| formula | space group | expt. | method | result |
|---|---|---|---|---|
| AgPbMgF7 | Imma | - | r2SCAN | mass per unit volume 4.86 g/cm^3; cohesive energy 3.79 eV/atom |
| MoGeSi | I4/mmm | - | r2SCAN | mass per unit volume 7.20 g/cm^3; energy relative to competing phases 233 meV atom⁻¹; DOS(EF) 0.27 per eV per atom |
| LaBr3(ClO2)2 | P2/m | - | r2SCAN+rVV10 | mass per unit volume 3.58 g/cm^3; energy relative to competing phases 422 meV atom⁻¹; cohesive energy 2.98 eV/atom |
| Hg4In7 | P4/mmm | - | r2SCAN | mass per unit volume 9.18 g/cm^3; cohesive energy 1.68 eV/atom; DOS(EF) 0.417 per eV per atom |
| Sr3Sc2O5Cl2 | I4/mmm | - | r2SCAN+rVV10 | mass per unit volume 4.25 g/cm^3; energy relative to competing phases -2 meV atom⁻¹; cohesive energy 6.03 eV/atom |
| CuGaGeTe4 | I-4 | - | r2SCAN+rVV10 | mass per unit volume 5.87 g/cm^3; cohesive energy 3.24 eV/atom |
| Ta4RuP | P4/mcc | - | PBEsol | mass per unit volume 14.70 g/cm^3; DOS(EF) 1.10 per eV per atom |
| LuTaC | P3m1 | - | r2SCAN+rVV10 | mass per unit volume 12.64 g/cm^3; cohesive energy 7.33 eV/atom; DOS(EF) 0.542 per eV per atom |
| BaTiS3 | P63mc | - | r2SCAN | mass per unit volume 3.99 g/cm^3; energy relative to competing phases 8 meV atom⁻¹; cohesive energy 5.06 eV/atom |
| ScNb4GaSi3 | P21 | - | r2SCAN | mass per unit volume 6.38 g/cm^3; energy relative to competing phases 15 meV atom⁻¹; cohesive energy 5.91 eV/atom; DOS(EF) 0.15 per eV per atom |
| Lu2CCl2 | R-3m | - | r2SCAN+D4 | mass per unit volume 7.07 g/cm^3; energy relative to competing phases -51 meV atom⁻¹ |
| In3P2SCl | Pmn21 | - | r2SCAN+rVV10 | mass per unit volume 4.20 g/cm^3; energy relative to competing phases 45 meV atom⁻¹; cohesive energy 3.39 eV/atom |
| Ca2Pt2Hg | Immm | - | r2SCAN | mass per unit volume 10.01 g/cm^3; energy relative to competing phases -28 meV atom⁻¹; cohesive energy 4.08 eV/atom; DOS(EF) 0.42 per eV per atom |
| BaVO3F | Pnma | - | r2SCAN | mass per unit volume 4.59 g/cm^3; energy relative to competing phases 38 meV atom⁻¹; cohesive energy 5.82 eV/atom |
| ThPtSi | P63/mmc | - | r2SCAN | mass per unit volume 11.82 g/cm^3; energy relative to competing phases 15 meV atom⁻¹; cohesive energy 6.68 eV/atom; DOS(EF) 0.62 per eV per atom |
| C15 LaRh2 | Fd-3m | - | PBE | mass per unit volume 10.04 g/cm^3; energy relative to competing phases -100 meV atom⁻¹; cohesive energy 5.91 eV/atom; DOS(EF) 0.45 per eV per atom |
| Sn2SeBr2 | P21/m | - | r2SCAN+rVV10 | mass per unit volume 5.11 g/cm^3; energy relative to competing phases 42 meV atom⁻¹; cohesive energy 3.17 eV/atom |
| NO2Cl | P21 | - | optB86b-vdW | mass per unit volume 1.92 g/cm^3 |
| Ca2Pd3Sb | R-3m | - | PBEsol | mass per unit volume 7.32 g/cm^3; DOS(EF) 0.43 per eV per atom |
| ScCo3B2 | P6/mmm | - | r2SCAN | mass per unit volume 6.69 g/cm^3; cohesive energy 5.56 eV/atom; DOS(EF) 0.344 per eV per atom |
| Pb3MgO4 | P63/m | - | r2SCAN | mass per unit volume 6.88 g/cm^3; cohesive energy 4.33 eV/atom |
| PaTe | Pm-3m | - | r2SCAN+rVV10 | mass per unit volume 11.19 g/cm^3; energy relative to competing phases 36 meV atom⁻¹; cohesive energy 5.48 eV/atom; DOS(EF) 0.98 per eV per atom |
| ZnGe2Se3 | P3m1 | - | r2SCAN+rVV10 | mass per unit volume 5.29 g/cm^3; cohesive energy 3.34 eV/atom |
| Ruddlesden-Popper Ba3Zr2S7 | I4/mmm | - | r2SCAN+rVV10 | mass per unit volume 4.26 g/cm^3; energy relative to competing phases 7 meV atom⁻¹; cohesive energy 5.55 eV/atom |
| Ag3CuBr4 | P-43m | - | r2SCAN+rVV10 | mass per unit volume 5.32 g/cm^3; energy relative to competing phases 72 meV atom⁻¹; cohesive energy 2.79 eV/atom |
| SrHgSbH | P3m1 | - | r2SCAN | mass per unit volume 7.10 g/cm^3; energy relative to competing phases 44 meV atom⁻¹; cohesive energy 2.35 eV/atom |
| SbSeBr | Pnma | density = 5.57 g/cm³ (298 K, X-ray) | r2SCAN+rVV10 | mass per unit volume 5.37 g/cm^3; energy relative to competing phases -38 meV atom⁻¹; cohesive energy 2.82 eV/atom |
| WS4 | C2 | - | r2SCAN+D4 | mass per unit volume 4.95 g/cm^3; energy relative to competing phases 40 meV atom⁻¹ |
| NaTlF4 | P4/mmm | - | r2SCAN+rVV10 | mass per unit volume 6.61 g/cm^3; energy relative to competing phases -16 meV atom⁻¹; cohesive energy 3.59 eV/atom |
| GeCl4 | I-43m | - | r2SCAN+rVV10 | mass per unit volume 2.14 g/cm^3; energy relative to competing phases 33 meV atom⁻¹; cohesive energy 2.98 eV/atom |
| CsSbSe4 | C2/c | - | r2SCAN+rVV10 | mass per unit volume 4.72 g/cm^3; cohesive energy 2.89 eV/atom |
| LiCu5P2 | Immm | - | r2SCAN | mass per unit volume 5.99 g/cm^3; energy relative to competing phases 37 meV atom⁻¹; cohesive energy 3.68 eV/atom; DOS(EF) 0.24 per eV per atom |